{"formula": "RbSeO2F", "sg": "P21/m", "xc": "r²SCAN", "average electron effective mass [m₀]": 1.30}
{"formula": "Na2HfCl6 (sodium hexachlorohafnate)", "sg": "R-3", "xc": "r2SCAN+rVV10", "abs(C_Q) for Hf [MHz]": 156, "frequency of the uppermost Hf NQR line [MHz]": 33.5, "chlorine electric field gradient (V_zz) [×10²¹ V/m²]": 5.55, "η of the EFG at Cl": 0.06, "abs(C_Q) for Cl [MHz]": 11.0, "frequency of the uppermost Cl NQR line [MHz]": 5.49}
{"formula": "NbGe2 (niobium digermanide)", "sg": "P6422", "xc": "r²SCAN", "volume [Å³ per atom]": 16}
{"formula": "Co5Ni4Rh intermetallic", "sg": "P1", "xc": "r²SCAN", "mean net atomic charge of Co from Bader analysis [e]": 0.15, "mean net atomic charge of Ni from Bader analysis [e]": -0.07, "mean net atomic charge of Rh from Bader analysis [e]": -0.46}
{"formula": "MnTiO3 (manganese titanate)", "sg": "Cmcm", "xc": "r2SCAN+U", "site-averaged Mn spin moment (incl. induced contributions) [μB]": 5}
{"formula": "silver plutonium chloride (Ag2PuCl6)", "sg": "Pnnm", "xc": "r2SCAN+U", "volume [Å³ per atom]": 27}
{"formula": "LaYMg4 intermetallic", "sg": "F-43m", "xc": "r²SCAN", "E_form [eV atom⁻¹]": -0.1}
{"formula": "gallium tin selenide (Ga4SnSe7)", "sg": "Pc", "xc": "r2SCAN+rVV10", "hole effective mass along the b axis [m₀]": 1.4, "m_h* (21° from a) [m₀]": 1.4, "effective hole mass 4° away from the [101] direction [m₀]": 7.6}
{"formula": "BaLa2(Te3O8)(TeO3)2", "sg": "C2/c", "xc": "r²SCAN", "elastic constant C46 [GPa]": 7.3}
{"formula": "calcium titanium nitride (Ca5Ti2N6)", "sg": "C2/c", "xc": "r2SCAN shifted to the HSE06 gap", "static refractive index n(0)": 2.30, "ε_inf": 5.29, "n(589 nm)": 2.43, "long-wavelength birefringence": 0.041, "Δn at 589 nm": 0.063, "V-number": 12}
{"formula": "rhodium tin antimonide (Rh2SnSb)", "sg": "P21/m", "case": "119Sn Mössbauer effect", "xc": "r²SCAN", "Sn isomer shift relative to CaSnO3 or SnO2 [mm/s]": 1.72, "quadrupole splitting ΔE_Q of Sn [mm/s]": -0.71, "tin electric field gradient (V_zz) [×10²¹ V/m²]": 7.55, "η of the EFG at Sn": 0.92}
{"formula": "Mn3Ir intermetallic", "sg": "P4/mmm", "xc": "r²SCAN", "Mn 3d orbital occupancy per atom": 5.6, "centre of gravity of the occupied Mn 3d states with respect to the Fermi energy [eV]": -3.26, "Ir 5d orbital occupancy per atom": 8.2, "centre of gravity of the occupied Ir 5d states with respect to the Fermi energy [eV]": -3.11}